Calculated properties

harmonic transition-state theory on optB88-vdW//rev-vdW-DF2 run on the reaction MoO2Cl2* → MoOCl2* + O* on Si-terminated Mo3Si(110) precovered with 5.9 I per nm², 1.35 nm² cell (remark: the same calculation in rev-vdW-DF2 missed its lab check on clean surfaces' barriers; the barrier may be far too high, as the path may not begin at the reactant's lowest pose; the saddle has no imaginary mode on a rigid slab; the layer rearranges into a higher form than its reference, and a lower one may exist; may be too fast, as any rise to the separated fragments isn't counted) finished: log10 of the forward rate constant in s⁻¹ (200 °C) = 4.5, log10 of the forward rate constant in s⁻¹ (300 °C) = 5.8, log10 of the forward rate constant in s⁻¹ (400 °C) = 6.8, log10 of the reaction probability per collision from the gas (300 °C, if the layer doesn't block it) = -6.8
PBEsol run on bare TiN(100) surface with no adsorbates, band of the Hf-Cl stretch of Cl bonded to Hf and Ti (2 modes per cell) at the reacting site after the step HfCl4 → HfCl3* + Cl*, supercell cross-section 1.2 nm² (remark: the product may have lower forms) finished: mean length of the stretching bonds = 2.362 Å
DD-r²SCAN run on zinc-blende ZnS in F-43m, interstitial La, in the lowest form on its migration path (remark: not checked against measurements) finished: lowest principal value of the elastic dipole (positive if it expands the crystal) (charge +3, Fermi level at the valence band top) = 14.4 eV, middle principal value of the elastic dipole (positive if it expands the crystal) (charge +3, Fermi level at the valence band top) = 27.2 eV, highest principal value of the elastic dipole (positive if it expands the crystal) (charge +3, Fermi level at the valence band top) = 27.4 eV
PBEsol run on diffusion of the Cu vacancy along the coincidence interface of Al-terminated θ-CuAl2(001) with Ta-terminated WC-type TaN(0001), commensurate 3:15 interface supercell, rotated 15°, TaN strained 0.1%/-3.7% (remark: the same calculation in r2SCAN missed its lab check; an idealized interface) finished: segregation energy from the same defect in bulk CuAl2 (negative if bound) = -0.61 eV
PBEsol on r²SCAN geometries run on interstitial Cd atom in porous organosilicate glass (SiCOH) with two methyls per three Si atoms, charge state q = +1, electron chemical potential at midgap, average over the cells' most stable sites (remark: not checked against measurements; the glass is a bond-switching model) finished: solution energy (against bulk Cd) = 2.39 eV, solution energy (against a free Cd atom) = 1.19 eV
r²SCAN on HSE06 geometries run on bixbyite yttrium sesquioxide, aluminum–aluminum defect pair (Al_{Y}–Al_{Y}), charge -1, spin 1/2, on the Y site with 6 O at a mean 2.28 Å and the Y site with 6 O at a mean 2.28 Å, about C1 symmetry, nucleus: Al with 4 O at 1.82 to 1.86 Å, part of the defect, 3.26 Å from the atom with the most spin finished: quadrupole coupling eQVzz/h of ²⁷Al = 13.4 MHz, net spin on the atom (in its Voronoi cell) = 0.007 electrons
HSE06 ΔSCF on r²SCAN geometries run on amorphous GaZnO_x (Ga/Zn = 1/2), Ga atom (with a share of the trapped electrons; neighbours O at 1.83, 1.91 and 1.91 Å; nearest metal Ga at 2.52 Å; 1.5 Å from the defect) at an O vacancy with one H 2.8 Å away (charge -1; as H on metal; the missing O was bonded to 3 Ga; the metals nearest to the vacant site are Ga at 1.5 Å, Ga at 1.6 Å, Ga at 2.5 Å, Zn at 3.3 Å and Zn at 3.7 Å) (remark: not checked against measurements; a learned potential made the glass; metals trap two of the electrons, and in HSE06 such forms are almost never as stable as charge +1; without the cell's charged background, about 0.2 eV higher per unit of positive charge) finished: core-level Ga 2p binding-energy shift (relative to its element's mean in the defect-free film) = -0.34 eV
a mean-field microkinetic model on optB88-vdW//rev-vdW-DF2 (worse than guessing on published processes) run on thermal ALD of TaN on the N-terminated TaN(10-11) surface of the ε phase, with TaI5 as the first and N2H4 as the second reactant, doses: 10 Pa for 2 s then 100 Pa for 10 s, with 5 s purges (remark: this model missed its lab check; the model lacks some of a nitride's states, so a lack of growth may be false; no growth of TaN; that may be false, as this functional puts deposition too far uphill) finished: net N growth per cycle (100 °C) = 0.00 atoms/nm², net Ta growth per cycle (100 °C) = 0.00 atoms/nm², net N growth per cycle (300 °C) = 0.050 atoms/nm², net Ta growth per cycle (300 °C) = 0.031 atoms/nm²
TASK run on regular As–As bond with 2 extra H near the interface of As-terminated In0.5Ga0.5As(001) capped by Al2O3, within In0.5Ga0.5As at 1.2 Å from interface 2, formed by Al2O3 and the lower In0.5Ga0.5As(001) surface terminated by arsenic (remark: one site in one model; one charge is only metastable; the same calculation in HSE06 missed its lab check) finished: transition level above valence band of In0.5Ga0.5As (+1/0) = -0.71 eV
PBEsol ΔSCF on r²SCAN+rVV10 geometries run on hydroxylated monoclinic HfO2(-111), with 2.3 terminal OH and 2.3 bridging OH per nm², surface O atom (bonded to 3 Hf, and to Ti of the adsorbate; 1.3 Å below the adsorbate-free surface's top heavy atom) beside intact adsorbed Ti(OMe)4, coverage 0.76 per nm² (remark: its lab check passed, but had no case like this; a bond of the surface opens) finished: core-level O 1s binding energy (from the vacuum level of the adsorbate-free surface, calibrated to one measured line) = 535.80 eV, core-level O 1s binding-energy shift (relative to the substrate's own line) = 0.45 eV
one-shot HSE06 on r²SCAN+rVV10 orbitals and geometries run on unsupported 6-cation-layer (010) slab cleaved from ferroelectric o-HfO2 (Pca21), polar axis c, 2×1 cell, bare, doped with 1 Si for Hf per 53 Å² cell, dopants in the outermost cation layer at the face with the higher vacuum level before doping (remark: not checked against measurements; the k-mesh can miss a band edge) finished: ionisation energy (face with the higher vacuum level before doping) = 8.75 eV, ionisation energy (face with the lower vacuum level before doping) = 8.89 eV, electron affinity (face with the higher vacuum level before doping) = 3.18 eV, electron affinity (face with the lower vacuum level before doping) = 3.32 eV, calculated band gap (counting any surface states) = 5.58 eV
G0W0@ωB97X-D3(BJ)//ωB97X-D3(BJ) run on gaseous CoCl2(PH3), name: dichloro(phosphine)cobalt (remark: not checked against measurements) finished: binding energy of occupied level 1 (counted from the highest, with levels of like energy grouped) = 10.0 eV, binding energy of occupied level 2 (counted from the highest, with levels of like energy grouped) = 10.0 eV, binding energy of occupied level 3 (counted from the highest, with levels of like energy grouped) = 10.6 eV, binding energy of occupied level 4 (counted from the highest, with levels of like energy grouped) = 10.6 eV, binding energy of occupied level 5 (counted from the highest, with levels of like energy grouped) = 10.7 eV, binding energy of occupied level 6 (counted from the highest, with levels of like energy grouped) = 11.1 eV
RPBE on rescaled r²SCAN geometries run on Ru in P63/mmc, C-O pair (interstitial C and interstitial O), 96-site supercell (remark: not checked against measurements; may not be converged with the cell's size) finished: binding energy (of the most stable configuration found, positive if they attract) = 0.025 eV
HSE06 run on wurtzite aluminium nitride in P63mc, iridium at the aluminum position (Ir_{Al}), N↑ − N↓ equivalent to 3 μB at q = -1 and 2 μB at q = -2 (remark: the carrier changes its orbital on the way; such barriers missed their lab check, and real ones can be far lower) finished: Marcus capture barrier (electron capture at charge -1) = 0.03 eV
r²SCAN-D4/SMD//B3LYP-D4 run on reaction of the SiGe model cluster Si(GeH3)2(OH)-GeH3 with HF2⁻ and NH4⁺ in water that breaks the Si–Ge bond, associative reaction path, 1 M etchant as a preformed complex, 3 added explicit waters (remark: this method missed its lab check; no saddle was found, so a constrained structure stands in for it) finished: Gibbs energy of the second transition state relative to the separated reactants (Si-Ge breaks, 25 °C) = 63.3 kJ/mol
HSE06 on r²SCAN geometries run on amorphous 3:2:1 indium-gallium-zinc oxide, O atom (bonded to 2 In, 1 Ga and 1 Zn at 1.90 to 2.28 Å) (the lower in coupling of 2 such), undefected host, quenched structure no. 5 (remark: such values missed their lab check; a learned potential made the glass) finished: quadrupole coupling C_Q of ¹⁷O = -3.09 MHz
PBEsol with a finer k-mesh on r²SCAN+rVV10 geometries run on short-circuited V(001)/BaTiO3(001)/V(001) capacitor with a tetragonal P4mm film, 17 cation planes thick, ending in BaO, bcc V strained to fit the film, started as one domain, polarity named as it started (remark: the same calculation in HSE06 missed its lab check; the electrode is strained by up to 5.9%; the film split into two opposed domains, so its polarization and field are only means; carriers spilled into the film in r2SCAN+rVV10, so barriers and fields reflect a pinned band edge, not the interface; rough, as the potential in the film isn't linear) finished: electron barrier (interface that the polarization points away from) = -0.43 eV, electron barrier (interface that the polarization points toward) = -0.47 eV, hole barrier (interface that the polarization points away from) = 2.19 eV, hole barrier (interface that the polarization points toward) = 2.22 eV
DD-r²SCAN run on α-quartz silicon(IV) oxide in P3221, boron–hafnium defect pair (B_{Si}–Hf_{Si}), ground-state structure at each charge state q (remark: not checked against measurements) finished: transition level above valence band (0/-1) = 3.77 eV, pressure coefficient of the transition level's height above the valence band (0/-1) = 32 meV/GPa, pressure coefficient of the transition level's depth below the conduction band (0/-1) = 97 meV/GPa
HSE06 on r²SCAN geometries run on amorphous 1:4:1 indium-gallium-zinc oxide, 12 In atoms, undefected host, quenched structure no. 7 (remark: such values missed their lab check, which had only other elements; a learned potential made the glass) finished: mean size of the quadrupole coupling C_Q of ¹¹⁵In (over all) = 192 MHz, mean size of the quadrupole coupling C_Q of ¹¹⁵In (over the 6 bonded to 5 O) = 179 MHz, mean size of the quadrupole coupling C_Q of ¹¹⁵In (over the 6 bonded to 6 O) = 204 MHz
PBEsol on r²SCAN geometries run on unsupported monolayer h-BN, one impact of a neutral 25 eV F atom, incident along the normal, on a line that passes 0.71 Å from B at the top and 0.73 Å from N at the top, slab at 0 K (remark: not checked against measurements; one trajectory, not a mean) finished: lasting energy change (of the relaxed slab holding the F and whatever left it, at rest, over the untouched slab and the free projectile) = -2.10 eV
r²SCAN+rVV10 run on hydroxylated α-Al2O3(0001) surface bearing 15.3 bridging OH per nm², reaction O-H* + (O)2GaEt* → (O)3Ga* + C2H6 (later ligand exchange; following O-H* + GaEt3 → O-GaEt2* + C2H6 and then O-H* + O-GaEt2* → (O)2GaEt* + C2H6; the grafted Ga is bonded to two O and one OH of the surface), slab area 1.37 nm² per cell finished: highest occupied level of the slab (before the step, relative to vacuum) = -5.56 eV, lowest unoccupied level of the slab (before the step, relative to vacuum) = -0.75 eV, change in the cell's outward dipole (at the transition state, from the surface before the step) = 0.14 e Å
RPBE on rescaled r²SCAN geometries run on TiSi in Pnma, free-standing 2.93 nm thick (100) film, 36 atomic layers, both faces Ti-terminated and cut 0.86 Å above the next Si layer finished: density of states at the Fermi level = 0.363 states/(eV atom)
CCSD(T)//ωB97X-D3(BJ) run on silyl-transfer reaction GeH4 + SiH2Cl2 → GeH3SiHCl2 + H2 in the gas phase (remark: not checked against measurements) finished: reaction enthalpy at 298 K = 1.1 kJ/mol
HSE06 run on monoclinic zirconium(IV) oxide, aluminum–nitrogen defect pair (Al_{Zr}–N_{O}), charge +1, spin 1/2, on the O site with 3 Zr at a mean 2.09 Å, about C1 symmetry, nucleus: O with 3 Zr at 2.11 to 2.23 Å and 1 Al at 2.41 Å, 2.7 Å from the atom with the most spin (remark: this charge is never the stable one) finished: net p spin on the atom (in its PAW sphere) = 0.018 electrons
HSE06 on r²SCAN geometries run on Mg atom inserted into amorphous Y2O3, charge state q = +2, electron chemical potential at midgap, average over the cells' most stable sites (remark: not checked against measurements; a learned potential made the glass) finished: solution energy (against a free Mg atom) = -4.68 eV
PBEsol run on bare Mo(110), band of the bend of OH bonded to three Mo (the higher in wavenumber of 2 such; one mode per cell) at the reacting site after the step H2O → OH* + H* (H2O dissociates at a bond to H), 1.1 nm² cell (remark: not checked against measurements; the product may have lower forms) finished: infrared intensity (per cell, field normal to the surface) = 0.1 km/mol
r²SCAN ΔSCF on r²SCAN+rVV10 geometries run on Si(100)-(2×1), with one Cl on each dimer atom, surface Si atom (bonded to 3 Si, and to C of the adsorbate; 1.8 Å below the adsorbate-free surface's top heavy atom) beside reacted AlHMe2 (split into CH4AlCl (with Cl from the slab, on Cl) and CH3 (on Si)), coverage 0.85 per nm² (remark: its lab check passed, but had no case like this; other products may be lower) finished: core-level Si 2p3/2 binding energy (from the vacuum level of the adsorbate-free surface, calibrated to one measured line) = 105.21 eV, core-level Si 2p3/2 binding-energy shift (relative to the substrate's own line) = 0.29 eV, initial-state part of the Si 2p3/2 shift (relative to the substrate's own line) = 0.06 eV, final-state (screening) part of the Si 2p3/2 shift (relative to the substrate's own line) = 0.23 eV
RPBE at r²SCAN's lattice run on wurtzite zinc monoxide, sulfur–vacancy defect pair (S_{O}–Va_{Zn}), charge 0, Cs symmetry, local vibrational mode: the 2nd highest of 4 found about its light atoms, mostly of atoms other than the defect's S, in a phonon gap (remark: its lab check passed, but had no case like this) finished: harmonic wavenumber = 371 cm-1
harmonic transition-state theory on rev-vdW-DF2 run on reaction Rh(C2H4)2(acac)* → Rh(C2H4)2* + acac* on Rh(211) precovered with 7.9 O per nm², 1.78 nm² cell, acac: acetylacetonate (remark: this method missed its lab check on clean surfaces' barriers; the barrier may be too high, as the path starts above the reactants' lowest state; the saddle has no imaginary mode on a rigid slab; the layer rearranges into a higher form than its reference, and a lower one may exist; any barrier to entering the layer is left out; DFT didn't follow the whole path; may be too fast, as any rise to the separated fragments isn't counted) finished: log10 of the reaction probability per collision from the gas (300 °C, if the layer doesn't block it) = -5.2
rev-vdW-DF2 run on SiH3N(CH3)2(ads) on (Ni,Si)-terminated NiSi(111) with N(CH3)2(ads) already present at 3.5 nm⁻², cell cross-section 1.16 nm^2 (remark: this method missed its lab check on clean surfaces; an adsorbed state may be short-lived) finished: adsorption energy (negative if bound) = -0.37 eV
rev-vdW-DF2 run on HCN adsorbed on the Si-terminated NbSi2(10-12) surface pre-covered by 3.9 Cl nm⁻², cell cross-section 1.53 nm^2 finished: shortest bond from adsorbate C to surface Si = 1.86 Å, shortest bond from adsorbate C to surface Nb = 2.35 Å, shortest bond from adsorbate N to surface Si = 1.82 Å, shortest bond from adsorbate N to surface Nb = 2.29 Å, C-H bond length within the adsorbate = 1.09 Å, C-N bond length within the adsorbate = 1.40 Å
PBE0-D3(BJ)/SMD//B3LYP-D4 run on the aqueous cleavage of the Hf-N bond of HfF3-NHHf(OH)3 (a cluster model of the oxidised surface of a nitride of Hf) by F⁻, 3 further explicit waters, etchant at 1 mol/L, a path on which the metal first binds the new group (remark: this method missed its lab check; the change with temperature is unreliable; the metal has fewer neighbors than in many solids, so may react far more easily than its film; the metal may hold too few waters; ωB97M-V's barriers on metals are below measured ones; forms with a further bridge, which can be much lower, were left out) finished: log10 of the Eyring rate per bond in s⁻¹ (80 °C, 1 mol/L of etchant) = -1.0